Simulation summary

r2SCAN+rVV10 run on ScPd2Pb [Fm-3m], (110) surface finished: WF = 4.1 eV
PBE-D4 run on pyrazine-bridged coordination polymer [Ni(HfF₆)(C4H4N2)2] finished: largest free sphere diameter D_f = 2.96 Å, energy released on binding CO₂ = 61.5 kJ/mol, energy released on binding C₂H₂ = 60.2 kJ/mol, binding energy of xenon = 36.0 kJ/mol
rev-vdW-DF2 run on trigonal SrTl₂XeS₂ [P-3m1] finished: volumetric mass density = 5.49 g/cc, energy above the convex hull of competing phases = 9 meV atom⁻¹
HSE06 run on monoclinic SnGa₂O₄Cl₂ [C2/m] finished: calculated smallest direct gap = 2.28 eV
r2SCAN run on MoS2: monolayer MoS2 with 1 Cl and 1 H added, and 1 S removed, structure 8ea67e finished: E_rel (start = 0) = -1.74 eV
r2SCAN+rVV10 run on rhombohedral HfNa₂Br₆ [R-3], selenium on the bromine site (SeBr) finished: full width at half maximum (FWHM) of the emission band at room temperature = 0.53 eV, Huang-Rhys factor of the defect = 49.8
PBE run on surface of Br–Si–NH–Si(O)–OCH₃ dimers strained by −1.9% finished: strain and crowding energy E_strain+crowding = 1.07 eV per dimer, ionization energy (IE) = 4.05 eV
r2SCAN run on orthorhombic LiRbO [Pnma] finished: r2SCAN electronic dielectric constant = 2.95